compound	symmetry	system	functional	result
Cu2S4TiZn	Pmn2_1	-	r²SCAN	theoretical direct gap E$_g$,dir 1.119 eV
Mn$_6$Te$_5$S	R3	+0.8% strain applied along the [11$\bar{2}$0] axis	HSE	theoretical direct gap E$_g$,dir 1.678 eV; maximum atom-resolved spin moment 4.550 μB; elastic strain energy 0.321 meV atom⁻¹; axial stress under uniaxial loading (tensile positive) 0.532 GPa